Q: What does r²SCAN give for the (001) face of monoclinic HfNi$_2$Te$_3$ (C2/m, #12) (7.1 Å thick)?
A: The surface energy γ is 0.4 J m⁻².

Q: What does LDA give for the (110) face of Heusler TiCo$_2$Al (Fm-3m, #225) (6.1 Å thick) (remark: doubtful: it includes the strain energy of another functional's geometry)?
A: The surface energy γ is 2.6 J m⁻².

Q: What does GGA-PBEsol give for the (100) face of tetragonal TaNO (I4$_1$md, #109) (7.8 Å thick)?
A: The surface energy γ is 1.0 J m⁻².

Q: What does LDA give for the (010) face of monoclinic Sc$_5$ZrN$_6$ (C2/m, #12) (14.3 Å thick) (remark: doubtful: it includes the strain energy of another functional's geometry)?
A: The surface energy γ is 3.1 J m⁻².

Q: What does r2SCAN+SOC give for the (100) face of tetragonal LaPtGa$_3$ (I4mm, #107) (10.8 Å thick) (remark: doubtful: it includes the strain energy of another functional's geometry)?
A: The surface energy γ is 1.2 J m⁻².

Q: What does r²SCAN give for the (010) surface of Mg8Au3Bi2 (Cmmm) (14.6 Å film)?
A: The surface energy γ is 0.6 J m⁻².

Q: What does HSE give for the (010) face of monoclinic Sc$_6$Se$_5$S (C2/m, #12) (11.4 Å thick) (remark: doubtful: it includes the strain energy of another functional's geometry)?
A: The surface energy γ is 0.8 J m⁻².

Task: estimate the rev-vdW-DF2 result for the (100) face of orthorhombic AuAg (Pmma, #51) (11.9 Å thick) (remark: doubtful: it includes the strain energy of another functional's geometry).
Answer: surface energy γ 1.0 J m⁻²

Q: What does LDA give for the (100) face of orthorhombic Zr$_3$SiN (Cmcm, #63) (6.9 Å thick) (remark: doubtful: it includes the strain energy of another functional's geometry)?
A: The surface energy γ is 2.6 J m⁻².

Q: What does SevenNet-0 (machine-learned potential) give for the (010) surface of SrZnO2 (Pnma) (8.3 Å film)?
A: The surface energy γ is 1.2 J m⁻².

Q: What does HSE give for the (11-20) face of rhombohedral TiV$_2$C$_2$ (R-3m, #166) (7.3 Å thick) (remark: doubtful: it includes the strain energy of another functional's geometry)?
A: The surface energy γ is 3.6 J m⁻².

Q: What does r²SCAN give for the (001) face of cubic MoPd$_{12}$ (Im-3, #204) (11.0 Å thick)?
A: The surface energy γ is 1.8 J m⁻².